First-principles data

r2SCAN+rVV10 run on CuGa (Cmcm) finished: density = 8.12 g/cm³, cohesive energy = 3.60 eV/atom, states at Fermi level = 0.254 per eV per atom
DFT-r2SCAN run on Hg3Na4Ge (R-3m) finished: formation energy = -0.21 eV per atom
DFT-r2SCAN run on V2ReIr (Fm-3m), no spin finished: bulk modulus = 297 GPa
PBEsol, Reuss's bound at 300 K run on HgTl2GeTe4 (I-42m) finished: Reuss bulk modulus at 300 K by PBEsol = 22.6 GPa
DFT-PBE run on Co3HfB2 (R-3m) finished: formation energy = -0.59 eV per atom
r2SCAN+U run on cobalt(III) fluoride (CoF3) (C2/m) finished: calculated least direct gap = 2.43 eV
r2SCAN+U run on CoCuF6 (C2/m) finished: formation energy = -1.84 eV per atom
DFT-r2SCAN run on EuIrSi (I41md) finished: shear modulus = 31 GPa, Young's modulus = 84 GPa